Simulation summary

Q: What does r²SCAN+rVV10 give for the (100) surface of H₄PdRb₂ (space group No. 139) (9.0 Å thick film)?
A: The electron affinity is 1.86 eV.

Q: What does BEEF-vdW give for a (010) film of Bi5Sb7 (about 13 Å thick ({11-20} on the underlying hexagonal axes), with P for the outermost Sb)?
A: The electron affinity is 4.53 eV.

Task: estimate the SCAN+rVV10 result for the (001) surface of AsCoTe (space group No. 198) (8.9 Å thick film).
Answer: electron affinity 4.72 eV

Q: What does rVV10 give for a sheet of Zr2TiS4Se2 (space group Cm) (1 layer)?
A: The electron affinity is 5.47 eV.

Q: What does HSEsol give for a two-dimensional crystal of Mo₂S₂SeTe (space group No. 8) (1-layer) (remark: doubtful)?
A: The electron affinity is 4.20 eV.

Task: estimate the LDA result for the (11-20) surface of Li2HCl (space group R-3m) (15.0 Å film).
Answer: electron affinity 2.13 eV

Task: estimate the PBEsol+D3(BJ) result for a two-dimensional crystal of Al₂Mg₂Se₃Te₂ (space group No. 164) (1-layer).
Answer: electron affinity 3.04 eV

Task: estimate the HSE06 result for the (100) surface of KNa2VO4 (space group I-42m) (5.7 Å film).
Answer: electron affinity 1.71 eV

Task: estimate the r²SCAN+rVV10 result for the (001) surface of InCrO3 (space group Pnma) (5.2 Å film) (remark: not the ground state).
Answer: electron affinity 4.58 eV

Q: What does rev-vdW-DF2 give for the (112̄0) surface of Cu₂MgSe₂ (space group No. 166) (11.7 Å thick film)?
A: The electron affinity is 4.62 eV.

Task: estimate the r²SCAN+rVV10 result for the (100) surface of ZnTa2O6 (space group Imm2) (5.6 Å film).
Answer: electron affinity 2.93 eV

Task: estimate the MS0 result for the (100) surface of Al₂GaIn₃N₆ (space group No. 5) (5.0 Å thick film).
Answer: electron affinity 4.14 eV

Q: What does vdW-DF-cx give for a two-dimensional crystal of BiInS (space group No. 12) (5-layer)?
A: The electron affinity is 4.18 eV.

Task: estimate the LAK result for the (100) surface of AlCsTe₂ (space group No. 140) (9.0 Å thick film).
Answer: electron affinity 2.61 eV

Q: What does r2SCAN give for the (001) surface of Ga2GeO5 (space group Cmcm) (14.4 Å film)?
A: The electron affinity is 4.04 eV.

Task: estimate the r²SCAN+D3(BJ) result for the (001) surface of LiNa₃O₅W (space group No. 2) (14.1 Å thick film).
Answer: electron affinity 1.04 eV

Task: estimate the r2SCAN result for the (110) surface of half-Heusler CoGeNb (14.0 Å thick film).
Answer: electron affinity 4.17 eV

Task: estimate the BEEF-vdW result for the (010) surface of double perovskite La₂O₆TiZn (5.6 Å thick film).
Answer: electron affinity 2.59 eV

Q: What does HSE06 give for the (010) surface of Sr2SiO4 (space group Fddd) (5.1 Å film)?
A: The electron affinity is 1.97 eV.

Q: What does optB86b-vdW give for the (010) surface of Al₂As₃In (space group No. 9) (18.5 Å thick film)?
A: The electron affinity is 4.21 eV.

Task: estimate the r²SCAN+D3(BJ) result for the (112̄0) surface of As₄Ga₄InN (space group No. 160) (5.9 Å thick film).
Answer: electron affinity 4.44 eV

Task: estimate the PBEsol result for the (112̄0) surface of PbPo₂Sn (space group No. 166) (9.2 Å thick film).
Answer: electron affinity 4.09 eV

Q: What does PBEsol give for the (100) surface of Al₂AsInP₂ (space group No. 119) (8.0 Å thick film)?
A: The electron affinity is 4.27 eV.

Q: What does HSEsol give for the (101) surface of CuO₄S (space group No. 112) (7.9 Å thick film) (remark: doubtful: this k-mesh is coarse for a metal)?
A: The electron affinity is 5.92 eV.

Q: What does r2SCAN give for the (112̄0) surface of wurtsalt N₂ZnZr (space group No. 156) (9.8 Å thick film)?
A: The electron affinity is 1.94 eV.

Q: What does HSE12s give for the (110) surface of Co₂Ge₃O₈ (space group No. 12) (14.7 Å thick film)?
A: The electron affinity is 4.10 eV.

Q: What does PBEsol give for the (010) surface of F₂MnO (space group No. 14) (4.9 Å thick film)?
A: The electron affinity is 5.60 eV.

Task: estimate the HSE06 result for the (112̄0) surface of O₇PV₃ (space group No. 160) (12.0 Å thick film).
Answer: electron affinity 3.22 eV

Task: estimate the r2SCAN result for the (100) surface of Cl₄Cs₂Yb (space group No. 139) (5.3 Å thick film).
Answer: electron affinity 0.91 eV

Task: estimate the HSE06 result for the (101̄0) surface of Cl₆Cs₂Pb (space group No. 164) (6.3 Å thick film).
Answer: electron affinity 4.30 eV

Task: estimate the rev-vdW-DF2 result for the (010) surface of AgBiSe₃Sr (space group No. 11) (8.4 Å thick film).
Answer: electron affinity 4.06 eV

Q: What does HISS give for the (100) surface of In2GaAlTe4 (space group I-42m) (4.1 Å film)?
A: The electron affinity is 4.62 eV.